First-principles data

ZrV2O7 (Pa-3), Ti substituting for Zr, on 1 of 4 sublattice sites by DFT-PBEsol => substitution energy 1.34 eV
LiCd2AlSe4 (I-4), Sn substituting for Al, on 1 of 5 sublattice sites by DFT-r2SCAN => substitution energy 2.42 eV
Ta2NbWSe8 (Pmm2), P substituting for Se (next to 1 Ta and 2 W), on 1 of 16 sublattice sites by DFT-HSE06 (remark: doubtful: it includes the strain energy of another functional's geometry) => substitution energy 1.33 eV
Co3Si (P63/mmc), Ti substituting for Si, 1 in 6 by PET-OMat-S (machine-learned potential) => substitution energy 0.18 eV
Pt2Al (Pnma), Mn substituting for Pt (site 1 of 2), on 1 of 16 sublattice sites by DFT-PBEsol => substitution energy 0.59 eV
SrCa3Sn4O12 (Pm), In substituting for Sn (site 2 of 2), 1 in 8 by DFT-HSE06 (remark: doubtful: it includes the strain energy of another functional's geometry) => substitution energy 3.19 eV
GeSi8C (R3m), P substituting for Si (site 1 of 8), 1 in 32 by TM (remark: doubtful: it includes the strain energy of another functional's geometry) => substitution energy -0.52 eV
Ti4MoRu3 (P4/mmm), Hf substituting for Ti (next to 8 Ru), on 1 of 16 sublattice sites by DFT-r2SCAN => substitution energy 0.18 eV
β-Al2TiO5, Cd substituting for Al, on 1 of 12 sublattice sites by DFT (LDA) (remark: doubtful: it includes the strain energy of another functional's geometry) => substitution energy 8.26 eV
WMoS2Se2 (Pmm2), F substituting for S (next to 1 Mo and 2 W), 1 in 8 by r2SCAN+rVV10 => substitution energy -0.28 eV
InAl3PAs3 (Pmm2), Zn substituting for Al (site 3 of 3), 1 in 12 by DFT-PBEsol => substitution energy 1.18 eV
rock-salt MgSe (Fm-3m), Ni substituting for Mg, 1 in 27 by r2SCAN+rVV10 => substitution energy 2.76 eV
Al3P2Sb (P3m1), As substituting for P (site 1 of 2), 1 in 18 by DFT-HSE06 (remark: doubtful: it includes the strain energy of another functional's geometry) => substitution energy 0.08 eV
Hf3Ge (P1), Ga substituting for Ge, on 1 of 8 sublattice sites by BEEF-vdW (remark: doubtful: it includes the strain energy of another functional's geometry) => substitution energy 0.79 eV
Ru3AuAl4 (Pmmm), Co substituting for Ru (14-fold site), 1 in 12 by DFT-PBEsol => substitution energy 0.57 eV
3R-InSe, Li substituting for Se (site 1 of 2), on 1 of 14 sublattice sites by SevenNet-l3i5 (machine-learned potential) (remark: doubtful: it includes the strain energy of another functional's geometry) => substitution energy 0.86 eV
rhombohedral perovskite KNbO3, Ga substituting for Nb, on 1 of 9 sublattice sites by N12 (remark: doubtful: it includes the strain energy of another functional's geometry) => substitution energy 7.11 eV
Ba2Au4Ga3Sb (C222), La substituting for Ba, on 1 of 6 sublattice sites by DFT (LDA) (remark: doubtful: it includes the strain energy of another functional's geometry) => substitution energy -0.16 eV
MgCd2Zn3Se6 (Cm), Ga substituting for Cd (site 2 of 2), on 1 of 6 sublattice sites by DFT-PBEsol (remark: doubtful) => substitution energy 0.83 eV
Ba5Co5O14 (P-3m1), C substituting for O (site 1 of 3), on 1 of 14 sublattice sites by DFT-PBEsol (remark: doubtful) => substitution energy 5.33 eV
MnSn2 (I4/mcm), Ta substituting for Mn, 1 in 8 by DFT-HSE06 (remark: doubtful: it includes the strain energy of another functional's geometry) => substitution energy 0.17 eV
Cu5Se2O (P21/m), S substituting for Se, on 1 of 8 sublattice sites by DFT (LDA) (remark: doubtful: it includes the strain energy of another functional's geometry) => substitution energy -0.68 eV
BaAgSbSe3 (P21/m), Pb substituting for Sb, on 1 of 4 sublattice sites by PBEsol+D3(BJ) (remark: doubtful: it includes the strain energy of another functional's geometry) => substitution energy 0.40 eV
Ba2TiSnO6 (Pmm2), As substituting for O (site 1 of 5), 1 in 24 by r2SCAN+rVV10 => substitution energy 8.35 eV
cinnabar (HgS) (P3221), Si substituting for Hg, 1 in 12 by PET-OMat-S (machine-learned potential) (remark: doubtful: it includes the strain energy of another functional's geometry) => substitution energy 1.01 eV
Ga3AlP3As (Pmm2), Pb substituting for Al, 1 in 4 by DFT-PBEsol => substitution energy 2.38 eV
Hf4Co7Ge6 (Im-3m), Ir substituting for Co (6-fold site), 1 in 14 by DFT (LDA) (remark: doubtful: it includes the strain energy of another functional's geometry) => substitution energy -0.58 eV
PbCdSeTe (R3m), S substituting for Te, on 1 of 7 sublattice sites by PET-OMAD-S (machine-learned potential) => substitution energy -0.27 eV
Pt2S3 (C2/m), B substituting for S (site 3 of 3), on 1 of 18 sublattice sites by optB88-vdW (remark: doubtful: it includes the strain energy of another functional's geometry) => substitution energy 1.30 eV
SrAuP (P-6m2), Ba substituting for Sr (site 1 of 2), on 1 of 12 sublattice sites by rev-vdW-DF2 (remark: doubtful: it includes the strain energy of another functional's geometry) => substitution energy 0.15 eV
hexagonal La2O3, Br substituting for O (4-fold site), on 1 of 27 sublattice sites by r2SCAN+D3(BJ)-ATM => substitution energy 6.23 eV
rhombohedral double perovskite Ba2LaIrO6, F substituting for O, on 1 of 18 sublattice sites by optB88-vdW (remark: doubtful: it includes the strain energy of another functional's geometry) => substitution energy -1.19 eV